First-principles data

r²SCAN+U run on CuFeO(PO4) (Pnma) finished: mean Bader basin volume (Cu) = 9.6 Å³, mean Bader basin volume (Fe) = 7.9 Å³, mean Bader basin volume (P) = 2.7 Å³, mean Bader basin volume (O) = 13.3 Å³
r2SCAN run on Ba2Ag2ZnO2Se2 (I4/mmm, No. 139) finished: mean Bader basin volume (Ag) = 19.5 Å³, mean Bader basin volume (Ba) = 23.6 Å³, mean Bader basin volume (Zn) = 11.5 Å³, mean Bader basin volume (O) = 13.9 Å³, mean Bader basin volume (Se) = 27.8 Å³
r2SCAN run on Ni9GaSn2 (P4/mmm, No. 123) finished: mean Bader basin volume (Ni) = 11.6 Å³, mean Bader basin volume (Ga) = 11.1 Å³, mean Bader basin volume (Sn) = 14.7 Å³
r²SCAN+U run on Mn3OF5 (P1, No. 1) finished: mean Bader basin volume (Mn) = 9.4 Å³, mean Bader basin volume (O) = 14.3 Å³, mean Bader basin volume (F) = 13.7 Å³
r²SCAN+rVV10 run on C12H16Br2CuN8 (C2/c, No. 15) finished: mean Bader basin volume (Cu) = 11.5 Å³, mean Bader basin volume (C) = 10.2 Å³, mean Bader basin volume (N) = 13.7 Å³, mean Bader basin volume (H) = 5.1 Å³, mean Bader basin volume (Br) = 39.4 Å³
r²SCAN+U run on GaCrRuO6 (P4_2nm, No. 102) finished: mean Bader basin volume (Ga) = 6.8 Å³, mean Bader basin volume (Cr) = 6.9 Å³, mean Bader basin volume (Ru) = 9.6 Å³, mean Bader basin volume (O) = 11.1 Å³
r2SCAN run on MgHf4InC2 (P-6m2, No. 187) finished: mean Bader basin volume (Mg) = 11.2 Å³, mean Bader basin volume (Hf) = 19.1 Å³, mean Bader basin volume (In) = 27.4 Å³, mean Bader basin volume (C) = 14.2 Å³
r²SCAN+rVV10 run on C12H30O24Sm2 (P-1, No. 2) finished: mean Bader basin volume (Sm) = 14.5 Å³, mean Bader basin volume (H) = 2.7 Å³, mean Bader basin volume (C) = 8.5 Å³, mean Bader basin volume (O) = 16.4 Å³
r2SCAN run on Bi2TaO5F (Pca2_1, No. 29) finished: mean Bader basin volume (Bi) = 18.1 Å³, mean Bader basin volume (Ta) = 9.1 Å³, mean Bader basin volume (O) = 13.1 Å³, mean Bader basin volume (F) = 11.6 Å³
r2SCAN run on CaMg4In2 (P4_2/mnm, No. 136) finished: mean Bader basin volume (Ca) = 17.1 Å³, mean Bader basin volume (Mg) = 11.3 Å³, mean Bader basin volume (In) = 56.8 Å³
r²SCAN+rVV10 run on C14H12Cl3N5Os (C2/c, No. 15) finished: mean Bader basin volume (Os) = 12.7 Å³, mean Bader basin volume (C) = 10.8 Å³, mean Bader basin volume (N) = 12.6 Å³, mean Bader basin volume (H) = 5.7 Å³, mean Bader basin volume (Cl) = 29.9 Å³
r2SCAN run on BaCa6Mg (R-3m) finished: mean Bader basin volume (Ba) = 42.0 Å³, mean Bader basin volume (Ca) = 37.3 Å³, mean Bader basin volume (Mg) = 73.4 Å³
r2SCAN run on CoSn2 (cobalt distannide) (Fm-3m, No. 225) finished: mean Bader basin volume (Co) = 14.9 Å³, mean Bader basin volume (Sn) = 21.5 Å³
r²SCAN+rVV10 run on K5SnSb3 (P2_1/c, No. 14) finished: mean Bader basin volume (K) = 25.2 Å³, mean Bader basin volume (Sn) = 29.8 Å³, mean Bader basin volume (Sb) = 60.9 Å³
r²SCAN+U run on columbite cobalt(II) niobate finished: mean Bader basin volume (Co) = 9.0 Å³, mean Bader basin volume (Nb) = 9.2 Å³, mean Bader basin volume (O) = 12.5 Å³
r2SCAN run on SrMg2Ag2Sn2 (R-3m) finished: mean Bader basin volume (Sr) = 21.7 Å³, mean Bader basin volume (Mg) = 7.0 Å³, mean Bader basin volume (Ag) = 27.7 Å³, mean Bader basin volume (Sn) = 39.7 Å³
r²SCAN+rVV10 run on Tl2Pb3HfSe6 (C2/m) finished: mean Bader basin volume (Tl) = 28.7 Å³, mean Bader basin volume (Pb) = 27.0 Å³, mean Bader basin volume (Hf) = 14.1 Å³, mean Bader basin volume (Se) = 31.7 Å³
r²SCAN+rVV10 run on Au2BiSb (Pmmn, No. 59) finished: mean Bader basin volume (Au) = 22.8 Å³, mean Bader basin volume (Bi) = 27.0 Å³, mean Bader basin volume (Sb) = 24.3 Å³
r2SCAN run on Yb2Ru3Ga10 (P4/mbm, No. 127) finished: mean Bader basin volume (Yb) = 14.9 Å³, mean Bader basin volume (Ru) = 19.0 Å³, mean Bader basin volume (Ga) = 16.0 Å³
r2SCAN run on Ni12ZnSn3 (P4/mmm) finished: mean Bader basin volume (Ni) = 11.7 Å³, mean Bader basin volume (Zn) = 10.6 Å³, mean Bader basin volume (Sn) = 14.7 Å³
r2SCAN run on ScNi3Zn2 (P6/mmm, No. 191) finished: mean Bader basin volume (Sc) = 11.8 Å³, mean Bader basin volume (Ni) = 14.5 Å³, mean Bader basin volume (Zn) = 13.1 Å³
r²SCAN+rVV10 run on CrV2Te6 (C2/m, No. 12) finished: mean Bader basin volume (V) = 11.4 Å³, mean Bader basin volume (Cr) = 11.8 Å³, mean Bader basin volume (Te) = 33.9 Å³
r2SCAN run on La4YCu5 (P4/mmm, No. 123) finished: mean Bader basin volume (La) = 24.1 Å³, mean Bader basin volume (Y) = 16.8 Å³, mean Bader basin volume (Cu) = 24.4 Å³
r²SCAN+U run on BaMnAlF7 (C2/c, No. 15) finished: mean Bader basin volume (Ba) = 23.2 Å³, mean Bader basin volume (Mn) = 10.0 Å³, mean Bader basin volume (Al) = 3.0 Å³, mean Bader basin volume (F) = 13.3 Å³